Calculated properties

With SevenNet-l3i5 (machine-learned potential), we obtain for neutral Cs(i) in Cs2Te3 [Immm, #71] (35-atom cell, Cs-rich) an E_form of -0.26 eV.
Calculations on neutral V(O) (site 3 of 4) in MgAl4O7 [C2/c, #15] (48-atom cell, from the pure elements) with HSE06 hybrid DFT yield an E_form of 6.56 eV.
Calculations on neutral V(Nb) in NbMoSi [Pnma, #62] (24-atom cell, from the pure elements) with r2SCAN meta-GGA yield an E_form of 2.95 eV.
With r2SCAN meta-GGA, we obtain for neutral V(Cd) (site 1 of 6) in Cd6HgSe7 [R3m, #160] (42-atom cell, from the pure elements) an E_form of 3.67 eV.
Calculations on neutral S(Se) in ordered PtSSe0.5Te0.5 [P2/m, #10] (24-atom cell, from the pure elements) with mBEEF (remark: doubtful: it includes the strain energy of another functional's geometry) yield an E_form of 0.06 eV.
With r2SCAN meta-GGA, we obtain for neutral V(O) (site 12 of 12) in PbBi3Fe3TiO12 [P1, #1] (40-atom cell, from the pure elements) (remark: not the ground state) an E_form of 4.26 eV.
With HSE06 hybrid DFT, we obtain for a neutral Bi-on-In antisite in MgInBi [F-43m] (24-atom cell, from the pure elements) (remark: doubtful: it includes the strain energy of another functional's geometry) an E_form of 0.68 eV.
With GGA-PBEsol, we obtain for neutral Li(Y) in Li2YScSe4 [P2/m, #10] (32-atom cell, from the pure elements) an E_form of 4.54 eV.
With r²SCAN+D3(BJ), we obtain for neutral Ag(Pt) in Ba4PtAg2 [P-1, #2] (35-atom cell, from the pure elements) an E_form of 1.70 eV.
With r2SCAN meta-GGA, we obtain for a neutral Pd vacancy (site 2 of 5) in TiMnPd14 [P4/mmm] (32-atom cell, from the pure elements) an E_form of 1.27 eV.
Calculations on neutral V(S) (site 6 of 8) in BeCdZn2S4 [Cm, #8] (32-atom cell, from the pure elements) with HSE06 hybrid DFT (remark: doubtful: it includes the strain energy of another functional's geometry) yield an E_form of 3.28 eV.
Calculations on neutral N(i) in CaAu2Zn5 [Immm, #71] (24-atom cell, from the pure elements) with GGA-PBEsol yield an E_form of 0.67 eV.